First-principles data

Q: What does the study of a defect (r²SCAN, along one configuration coordinate) give for Ag<sub>Zn</sub> in tetragonal As<sub>4</sub>MgSi<sub>2</sub>Zn [#82]?
A: The full width at half height of the defect luminescence band at room temperature is 0.18 eV.

Task: estimate the the study of a defect (r²SCAN+rVV10, along one configuration coordinate) result for Na<sub>Mg</sub> in cubic Cd<sub>3</sub>MgS<sub>4</sub> [#215].
Answer: full width at half height of the defect luminescence band at room temperature 0.37 eV and total Huang-Rhys (HR) factor of the defect centre 20.3

Q: What does the study of a defect (r²SCAN, along one configuration coordinate) give for Al<sub>Si</sub> in rhombohedral O<sub>4</sub>SiZn<sub>2</sub> [#148]?
A: The full width at half height of the defect luminescence band at room temperature is 0.66 eV and the total Huang-Rhys (HR) factor of the defect centre is 16.6.

Q: What does the study of a defect (r²SCAN+rVV10, along one configuration coordinate) give for Pd<sub>In</sub> in beta-InSe?
A: The full width at half height of the defect luminescence band at room temperature is 0.29 eV.

Task: estimate the the study of a defect (r²SCAN+rVV10, along one configuration coordinate) result for As on Te's site in MgCd3Te4 [P-43m].
Answer: full width at half height of the defect luminescence band at room temperature 0.32 eV and total Huang-Rhys (HR) factor of the defect centre 16.2

Q: What does the study of a defect (r²SCAN, along one configuration coordinate) give for Co<sub>B</sub> in cubic BN [#216]?
A: The full width at half height of the defect luminescence band at room temperature is 0.58 eV and the total Huang-Rhys (HR) factor of the defect centre is 3.4.

Task: estimate the the study of a defect (r²SCAN, along one configuration coordinate) result for Sr<sub>Sc</sub> in rhombohedral O<sub>3</sub>Sc<sub>2</sub> [#167].
Answer: full width at half height of the defect luminescence band at room temperature 0.73 eV and total Huang-Rhys (HR) factor of the defect centre 18.0

Task: estimate the the study of a defect (r²SCAN, along one configuration coordinate) result for As on S's site in Ag2ZnIn2S5 [Cm].
Answer: full width at half height of the defect luminescence band at room temperature 0.26 eV and total Huang-Rhys (HR) factor of the defect centre 10.1

Task: estimate the the study of a defect (r²SCAN, along one configuration coordinate) result for N<sub>F</sub> in PdF2-type F<sub>2</sub>Mg.
Answer: full width at half height of the defect luminescence band at room temperature 0.87 eV and total Huang-Rhys (HR) factor of the defect centre 38.2

Task: estimate the the study of a defect (r²SCAN, along one configuration coordinate) result for Rh on Cu's site in Cu3In2GaSe6 [C2].
Answer: full width at half height of the defect luminescence band at room temperature 0.21 eV and total Huang-Rhys (HR) factor of the defect centre 10.6

Q: What does the study of a defect (r²SCAN+rVV10, along one configuration coordinate) give for Sb<sub>Sn</sub> in orthorhombic F<sub>7</sub>OPSn [#61]?
A: The full width at half height of the defect luminescence band at room temperature is 0.84 eV and the total Huang-Rhys (HR) factor of the defect centre is 59.8.

Q: What does the study of a defect (r²SCAN+rVV10, along one configuration coordinate) give for Si<sub>As</sub> in alacranite (As<sub>8</sub>S<sub>9</sub>) [#13]?
A: The full width at half height of the defect luminescence band at room temperature is 0.40 eV and the total Huang-Rhys (HR) factor of the defect centre is 15.3.

Q: What does the study of a defect (r²SCAN+rVV10, along one configuration coordinate) give for Bi<sub>S</sub> in orthorhombic Ag<sub>2</sub>S<sub>3</sub> [#43]?
A: The full width at half height of the defect luminescence band at room temperature is 0.22 eV and the total Huang-Rhys (HR) factor of the defect centre is 7.8.

Task: estimate the the study of a defect (r²SCAN, along one configuration coordinate) result for Cr<sub>B</sub> in orthorhombic B<sub>7</sub>Mg [#74].
Answer: full width at half height of the defect luminescence band at room temperature 0.37 eV and total Huang-Rhys (HR) factor of the defect centre 5.1

Q: What does the study of a defect (r²SCAN, along one configuration coordinate) give for V on Sn's site in BeSnAsP [Cc]?
A: The full width at half height of the defect luminescence band at room temperature is 0.24 eV and the total Huang-Rhys (HR) factor of the defect centre is 3.8.

Task: estimate the the study of a defect (r²SCAN+rVV10, along one configuration coordinate) result for C<sub>S</sub> in α-As<sub>4</sub>S<sub>4</sub>.
Answer: full width at half height of the defect luminescence band at room temperature 0.34 eV and total Huang-Rhys (HR) factor of the defect centre 15.9

Task: estimate the the study of a defect (r²SCAN, along one configuration coordinate) result for As<sub>S</sub> in cubic S<sub>2</sub>Sn [#227].
Answer: full width at half height of the defect luminescence band at room temperature 0.36 eV and total Huang-Rhys (HR) factor of the defect centre 16.4

Task: estimate the the study of a defect (r²SCAN, along one configuration coordinate) result for As<sub>O</sub> in hexagonal Ba<sub>3</sub>O<sub>9</sub>Te<sub>2</sub> [#194].
Answer: full width at half height of the defect luminescence band at room temperature 0.60 eV and total Huang-Rhys (HR) factor of the defect centre 26.7

Task: estimate the the study of a defect (r²SCAN, along one configuration coordinate) result for As<sub>Sn</sub> in tetragonal As<sub>4</sub>Be<sub>2</sub>SiSn [#82].
Answer: full width at half height of the defect luminescence band at room temperature 0.19 eV and total Huang-Rhys (HR) factor of the defect centre 3.1

Q: What does the study of a defect (r²SCAN, along one configuration coordinate) give for Mn<sub>V</sub> in orthorhombic Mg<sub>3</sub>O<sub>8</sub>V<sub>2</sub> [#64]?
A: The full width at half height of the defect luminescence band at room temperature is 0.65 eV and the total Huang-Rhys (HR) factor of the defect centre is 10.4.

Task: estimate the the study of a defect (r²SCAN, along one configuration coordinate) result for substitutional vanadium on the bismuth site in orthorhombic Bi<sub>2</sub>MoO<sub>6</sub> [#41].
Answer: full width at half height of the defect luminescence band at room temperature 0.69 eV and total Huang-Rhys (HR) factor of the defect centre 21.2

Task: estimate the the study of a defect (r²SCAN+rVV10, along one configuration coordinate) result for Li<sub>Pb</sub> in beta-OPb.
Answer: full width at half height of the defect luminescence band at room temperature 0.49 eV and total Huang-Rhys (HR) factor of the defect centre 16.0

Q: What does the study of a defect (r²SCAN+rVV10, along one configuration coordinate) give for Sb on S's site in HgCd3S4 [P-43m]?
A: The full width at half height of the defect luminescence band at room temperature is 0.32 eV and the total Huang-Rhys (HR) factor of the defect centre is 15.5.

Task: estimate the the study of a defect (r²SCAN, along one configuration coordinate) result for N<sub>O</sub> in pyrochlore O<sub>7</sub>Sc<sub>2</sub>Si<sub>2</sub>.
Answer: full width at half height of the defect luminescence band at room temperature 0.79 eV and total Huang-Rhys (HR) factor of the defect centre 20.4